Computed values

Task: estimate the GGA-PBEsol result for K2OsCl4Br2 (Imm2) (at 0.5 gigapascals).
Answer: maximum distance from Os to its first-shell neighbors 2.461 Å and volume strain εV -2.777 %

Task: estimate the GGA-PBE result for marcasite-type osmium diphosphide ([010] axis strained uniaxially by +0.8%).
Answer: maximum distance from Os to its first-shell neighbors 2.399 Å and average transverse strain -0.140 %

Task: estimate the GGA-PBEsol result for OsTcO6 (P4/mmm) (remark: doubtful).
Answer: maximum distance from Os to its first-shell neighbors 1.859 Å

Task: estimate the rVV10 result for OsIrS4 (P2/m) (at 1 gigapascals).
Answer: maximum distance from Os to its first-shell neighbors 2.402 Å and volume strain εV -1.599 %